Calculated properties

GaAlN2(11-20) surface (P3m1, #156), film thickness 6.2 Å by LDA -> electron affinity 3.79 eV
GeSi3 (P-6m2), B substituting for Si (site 1 of 3), 1 in 24 by r²SCAN -> calculated largest energy gap near the Fermi level 0.489 eV, calculated E_LUMO − E_HOMO 0.000 eV
Cu2CdTiS4 (I-42m, #121) by GGA-PBE (remark: doubtful: it includes the strain energy of another functional's geometry) -> E_form -0.69 eV per atom
PtNiGeSi(110) surface (Pmm2, #25), film thickness 9.5 Å by GGA-PBEsol -> D(E) averaged from about 0.2 eV below to about 0.2 eV above EF 0.234 states/eV per atom